First-principles data

orthorhombic CrFe$_{2}$O$_{4}$ (space group Imma)
functional: vdW-DF-cx
electronic DOS in a window of about ±0.4 eV centered on the Fermi energy: 0.635 states/eV per atom
spin polarization near the Fermi level: -14.95 %
highest spin moment of any atom: 3.542 Bohr magnetons

orthorhombic O$_{6}$ScSr$_{2}$Ta (space group Amm2)
functional: GGA-PBE
remark: doubtful: it includes the strain energy of another functional's geometry
formation enthalpy: -3.11 eV/atom

orthorhombic Co$_{3}$PdSi$_{8}$ (space group Cmmm)
functional: r2SCAN+rVV10
calculated E$_{g}$: 0.00 eV

rhombohedral AlPPt$_{2}$Ti$_{2}$ (space group R3m)
functional: r²SCAN
direction-averaged hole mass m$_{h}$ (harmonic mean): 0.952 m0

trigonal AlB$_{3}$N$_{4}$ (space group P3m1)
functional: GGA-PBEsol
D$_{calc}$: 3.426 g/cm3
⟨d$_{NN}$⟩: 1.584 Å
cell parameter a: 2.689 Å
cell length c: 8.932 Å
mean distance between the boron site and the 4 closest atoms: 1.617 Å

tetragonal ordered InP$_{0.5}$As$_{0.5}$ (space group P-4m2)
functional: optB88-vdW
min. optical phonon freq. at Γ (imag. as negative): 53.38 1/cm

orthorhombic NiSi$_{3}$TiZr (space group Amm2)
functional: WC
electronic DOS in a window of about ±0.2 eV centered on the Fermi energy: 0.741 states/eV per atom

orthorhombic ordered Si$_{1.5}$Ge$_{0.5}$C (space group Cmc2$_{1}$), 16 GPa
functional: GGA-PBEsol
cell parameter a: 2.938 Å
b-axis lattice constant: 19.67 Å
cell length c: 4.944 Å
D$_{calc}$: 4.206 g/cm3
⟨d$_{NN}$⟩: 1.924 Å
minimum first-shell distance around C: 1.824 Å

orthorhombic ordered Ga$_{0.25}$Sc$_{0.75}$N (space group Pmm2)
functional: GGA-PBE
maximum distance from Sc to its first-shell neighbors: 2.260 Å

tetragonal Cu$_{8}$NiSb$_{3}$ (space group I-4m2)
functional: GGA-PBEsol
D$_{calc}$: 9.236 g/cm3
⟨d$_{NN}$⟩: 2.676 Å
cell parameter a: 3.841 Å
cell length c: 22.72 Å
mean first-shell distance ⟨R⟩ for the Sb site: 2.819 Å

2H-AgCoO2 (space group P63/mmc), +2.25% biaxial strain in the (0001) plane, other dimensions held
functional: GGA-PBEsol
remark: without LO-TO splitting
highest-frequency Γ mode without LO–TO splitting: 617 1/cm

rhombohedral AgCrSe$_{2}$ (space group R3m), spin-paired calculation
functional: LDA (VWN)
remark: doubtful: it includes the strain energy of another functional's geometry
energy referenced to the state obtained from a ferromagnetic (FM) initial guess: 387.6 meV per Cr atom

rutile O$_{2}$Sn, under biaxial strain of -2% in the (110) plane
functional: r²SCAN
lattice strain Δd/d$_{0}$ of the (110) planes: 0.796 %

rhombohedral Pb$_{5}$SSe$_{2}$Te$_{2}$ (space group R3m)
functional: PET-OMat-S (machine-learned potential)
remark: without LO-TO splitting
highest-frequency Γ mode without LO–TO splitting: 188 1/cm

orthorhombic B$_{6}$Ho$_{2}$Mn$_{3}$ (space group Cmmm)
functional: GGA-PBE
cell parameter a: 7.433 Å
b-axis lattice constant: 8.966 Å
cell length c: 3.551 Å

trigonal GaN$_{3}$ScY (space group P3m1), under biaxial strain of -2% in the (0001) plane
functional: GGA-PBE
low-frequency dielectric constant: 49.8